DFT results

orthorhombic LaGaO3 [Pnma]
functional: hybrid DFT (HSE06)
calculated widest gap near the Fermi level: 5.452 eV
calculated gap between filled and empty levels: 5.452 eV
measured: band gap = 4.4 eV (orthorhombic perovskite)